First-principles data

- AgRh3Sb4Sr2 (P-4m2, no. 115), Rh_{Sb}⁰ (site 2 of 3), 30-atom simulation cell: rev-vdW-DF2 density of states within about 0.4 eV of the Fermi energy 0.673 states/eV per atom